DFT results

| Crystal | Space group | Case | Method | Remark | Result |
|---|---|---|---|---|---|
| clean surface of InGaZnO₄ in the amorphous phase | - | Al atom (bonded to 3 C, and to O of the surface) of intact adsorbed AlEt3, areal coverage of 0.86 per square nanometer | r2SCAN+rVV10 | one small patch, and a learned potential made the glass; at best metastable, as a reacted form is lower | minimum bond distance r_min(Al–C) 1.95 Å; Al-C bond length (max) 2.28 Å; distance from adsorbate Al to the bonded surface O atom 1.82 Å; Δz above the uppermost heavy atom of the adsorbate-free surface 0.2 Å |
| Rh(cyclo-C(CH₂)CHCHCHCH)* → Rh* + cyclo-C(CH₂)CHCHCHCH* on Rh(111) | - | - | harmonic transition-state theory on RPBE//rev-vdW-DF2 | the saddle has no imaginary mode on a rigid slab | 200 °C forward rate constant, log10(k/s⁻¹) 8.0; 300 °C forward rate constant, log10(k/s⁻¹) 8.9; 400 °C forward rate constant, log10(k/s⁻¹) 9.5; log10 of the reverse reaction rate per site in s⁻¹ at unit coverages and 300 °C 8.9 |
| gaseous SiF3(NH3) | - | name: amminetrifluorosilicon | B2GP-PLYP-D3(BJ)//ωB97X-D3(BJ) | not checked against measurements | vertical IE 8.22 eV; adiabatic ionization energy (AIE) 5.44 eV; vertical electron affinity 0.62 eV; AEA (anion consists of loosely bound fragments) 2.17 eV; vertical photodetachment energy of the anion (loosely associated fragments) 3.45 eV |
| free pair of neutral sodium and cesium atoms | - | for the lowest-energy unrestricted determinant found | scalar-relativistic Hartree-Fock | unlike r2SCAN's | N↑ − N↓ at 0.4 Å separation 4; N↑ − N↓ at 0.9 Å separation 2; N↑ − N↓ at 1 Å separation 2 |
| amorphous indium zinc oxide (In:Zn = 2:1 in atomic ratio) with interstitial oxygen | - | q = -1, d(O–In) = 2.09, 2.15, 2.18 Å | r2SCAN meta-GGA | a learned potential made the glass | Bader charge on that O atom -1.02 e |
| CH₂CHCH* dissociation into C₂H₂* and CH₂* on Cu(111) | - | - | rev-vdW-DF2 | not checked against measurements | ΔE of reaction with adsorbates at infinite separation 1.00 eV |
| copper dialuminide | #140 | interstitial F | GGA-PBEsol | not checked against measurements | formation energy relative to the most stable F site in the extreme Cu-rich limit, where a native defect has zero formation energy 0.00 eV; formation energy relative to the most stable F site in the extreme Al-rich limit, where a native defect has zero formation energy 0.00 eV; formation energy relative to the most stable F site, at the midpoint of the chemical potential range 0.00 eV |
| gaseous SnF3 | - | name: tin trifluoride | binary-encounter-Bethe (BEB) theory on Hartree-Fock orbitals with an ωB97M-V threshold | not checked against measurements | total electron-impact ionization cross section at 12 eV 0.0383 Å²; total electron-impact ionization cross section at 15 eV 0.188 Å²; total electron-impact ionization cross section at 20 eV 0.806 Å²; total electron-impact ionization cross section at 30 eV 2.64 Å²; total electron-impact ionization cross section at 50 eV 4.55 Å²; total electron-impact ionization cross section at 70 eV 5.35 Å² |
| reaction 11/2 AlH3(N(CH3)3)(g) + TaF5(g) → Al3Ta(s) + 5/2 AlHF2(g) + 11/2 N(CH3)3(g) + 7 H2(g) | - | - | ωB97M(2) with measured sublimation enthalpies and rev-vdW-DF2's formation energy of the solid | the same calculation in ωB97M-V missed its lab check | 298 K reaction enthalpy -0.81 eV |
| short-circuited TiN(111)/Pca2_1-Hf₀.₅Zr₀.₅O₂(001)/TiN(111) heterostructure with each electrode terminated by its Ti plane | - | 8 cation planes thick, ordered alloy, rock-salt TiN strained to fit the film, abrupt single-domain model, polarization counted from cubic fluorite, with Ti in place of all the outermost cations at its top interface | r2SCAN+rVV10 | not checked against measurements | excess energy of the P↑ state over the P↓ state -0.30 J/m^2; top electrode (TE) bias at which neither polarisation direction is energetically favoured (first-order approximation) 0.32 V |
| vacant O site near the boundary between non-crystalline HfO₂ and non-crystalline InGa₃Zn₂O₈ | - | 1.4 Å deep in the a-InGa₃Zn₂O₈ layer measured from interface 1, bonded to 2 Ga and 1 Hf | TASK | one site in one model; one charge is only metastable; the glass itself may hold the carrier; includes a wider rearrangement of the stack; not converged with the cell's size; a lower structure may be missing; the same calculation in HSE06 missed its lab check | defect level (+2/0) above EV of a-InGa₃Zn₂O₈ 2.77 eV |
| dissociation of adsorbed N₂H₄ into adsorbed NH₂NH and H on Mo(110) with 1.7 preadsorbed ethylbenzene molecules per nm² | - | 1.75 nm² cell, PhEt: ethylbenzene | optB88-vdW//rev-vdW-DF2 | the same calculation in rev-vdW-DF2 missed its lab check on clean surfaces' barriers; the search may have missed a lower arrangement of the layer; any barrier to entering the layer is left out | TS energy vs. gas-phase reactant -0.81 eV |
| aqueous [Ce(NH₂OH)(H₂O)₇]³⁺ ion | - | dodecahedral, doublet, ligand bound by 1 O on N, protonated at amine N; ligand, in any protonation state: hydroxylamine | ωB97M-V/SMD//B3LYP-D4 with no outer waters | - | IAO net charge q(Ce) 1.51 e; total IAO charge on coordinated NH₂OH 0.31 e; mean net charge per inner-sphere water molecule in the intrinsic atomic orbital basis 0.17 e; IAO partial charge of the most positively charged hydrogen atom 0.431 e; electron spin population at the cerium centre 1.01 |
| amorphous In-Ga-Zn oxide (In:Ga:Zn = 4:1:1) | - | In atom (neighbours O at 2.07, 2.17, 2.21 and 2.24 Å; nearest metal Zn at 2.91 Å; 2.64 Å from the defect) with the most spin in its sphere at an O vacancy (charge +1; the missing O was bonded to 3 In and 2 Zn; nearest metals In at 2.4 Å, Zn at 2.4 Å, In at 2.5 Å, Zn at 2.5 Å and In at 2.6 Å) | LAK on r2SCAN geometries | a learned potential made the glass; it may ionize in a larger cell; this form is never the stable one in HSE06 | atomic s spin population ρs in the PAW sphere 0.129 electrons; p spin population ρp inside the atom's PAW sphere 0.071 electrons; l = 2 spin population in the atom's PAW augmentation sphere -0.002 electrons |
| gaseous Co(acac)2 | - | 10 Pa in 100 Pa of N2, acac: acetylacetonate | unimolecular rate theory on ωB97M(2)//PBE0-D3(BJ) | the same calculation in ωB97M-V missed its lab check on main-group rates | log k upper limit (base 10, k in s⁻¹) for total one-step unimolecular decomposition at 100 °C -21.0; log k upper limit (base 10, k in s⁻¹) for total one-step unimolecular decomposition at 200 °C -12.9; log k upper limit (base 10, k in s⁻¹) for total one-step unimolecular decomposition at 300 °C -8.0; log k upper limit (base 10, k in s⁻¹) for total one-step unimolecular decomposition at 400 °C -4.6; lower bound on the temperature at which the total one-step unimolecular decomposition rate reaches 0.01 s⁻¹ 505 °C |
| otherwise H-covered Si(001)-2×1, with its top layer of Ge | - | band of the wag of H bonded to B and Ge (mixed with the rock of BH2 bonded to two Ge; twist of BH2 bonded to two Ge; one mode per cell) at the reacting site after the step B2H6(g) → BH3* + BH3(g) (at the two atoms of one dimer (bare Ge and bare Ge)), 2.4 nm² per periodic cell | rev-vdW-DF2 | not checked against measurements; the product may have lower forms | IR intensity per cell with the field normal to the surface 0.0 km/mol |
| α-cristobalite SiO2(101) with 4.9 single silanols per nm² | - | band of the O-H stretch of weakly hydrogen-bonded OH bonded to Si (2 modes per cell) at the reacting site before the step O-HfCl3* + H2O → O-HfCl2(OH)* + HCl (earlier: HfCl4 binds at O-H and loses Cl as HCl), 1.6 nm² cell | rev-vdW-DF2 | not checked against measurements | IR intensity per cell with the field normal to the surface 75 km/mol |
| the gas-phase reaction WF6 + Si(NH2)4 → W(NH2)F5 + SiF(NH2)3 | - | second reactant: a molecular model of an amino group; surface modeled: silicon nitride | r2SCAN-D4//ωB97X-D3(BJ) | not checked against measurements | enthalpy of reaction at 298 K -42.8 kJ/mol |
| molybdenum disilicide | #139 | W_Mo at the (110) stacking fault, one half-crystal displaced by 1/4[11̄1] relative to the other | RPBE on r2SCAN geometries | not checked against measurements | segregation energy at the site closest to the fault plane (negative = bound) 0.066 eV; ΔE_seg (most favorable site near the fault, negative = segregation favored) 0.001 eV |
| gas-phase dissociative electron attachment e⁻ + SnF4(PMe3) → SnF3(PMe3)⁻ (as loosely held pieces) + F | - | - | PBE0-D3(BJ)//ωB97X-D3(BJ) | not checked against measurements | thermochemical threshold at 0 K 1.43 eV |
| polar Pca2₁ Hf₀.₅Zr₀.₅O₂ containing Fe on 12.5% of cation sites together with compensating O-site vacancies on 3.12% of O sites | - | zero stress, single Hf₁₄Zr₁₄Fe₄O₆₂ SQS cell, homogeneous polarization switching with polar and spacer layers interchanged | r2SCAN+rVV10 | an electronic state is unsure | average displacement of the anions with respect to the cations 0.492 Å; effective anion charge averaged over the switching path -1.94 e |
| the reaction SiCl3* → SiCl2* + Cl* on Sc/Si-terminated ScSi(010) (axes c < a < b) | - | - | RPBE//rev-vdW-DF2 | the program warned about an electronic state; the saddle has no imaginary mode on a rigid slab; the barrier may be too low, as DFT didn't follow the whole path | activation barrier relative to the adsorbed reactant 0.01 eV |
| Si dangling orbital (•Si≡Ge2Si) in the near-interface region of HfO₂/SiO₂ on (001)-oriented Si₀.₇₅Ge₀.₂₅ strained to the Si lattice | - | 0.6 Å into the Si0.75Ge0.25 from interface 4, the lower (001) face of Si0.75Ge0.25 against SiO2, total charge 0, reaction: Si-H → bare Si + H on a nearby anion | HISS + transition-state theory with a kT/h prefactor | one path at one site in one model; the products have a lower arrangement; the same calculation in HSE06 missed its lab check | zero-point-corrected log10 of the reverse reaction rate in s⁻¹ at 125 °C 8.1; zero-point-corrected log10 of the reverse reaction rate in s⁻¹ at 400 °C 10.3 |
| pristine ruthenium (0001) substrate | - | surface Ru atom (bonded to 9 Ru, and to Cl of the adsorbate; level with the adsorbate-free surface's top heavy atom; one of 6 alike) beside intact adsorbed ZrCl4, areal coverage of 0.99 per square nanometer | r2SCAN ΔSCF on r2SCAN+rVV10 geometries | its lab check passed, but had no case like this | binding energy Eb of the ruthenium 3d5/2 level with respect to the Fermi energy after calibration to one experimental line 279.67 eV; Ru 3d5/2 BE shift from the substrate signal -0.33 eV; initial-state contribution to the Ru 3d5/2 core-level shift relative to the substrate peak -0.26 eV; relaxation contribution to the Ru 3d5/2 chemical shift with respect to the substrate peak -0.07 eV |